DFT results

crystal; symmetry; case; method; Eg (DMFT, paramagnetic) [eV]; largest long-time local moment (z component, paramagnetic DMFT) [μ_B]; max. local √⟨m_z²⟩ (DMFT) [μ_B]
Al₂VO₅; Cmcm; double counting: following, bands: pbesol, kelvin: 600; PBEsol+DMFT at 600 K, paramagnetic; 0.4; 0.99; 1.54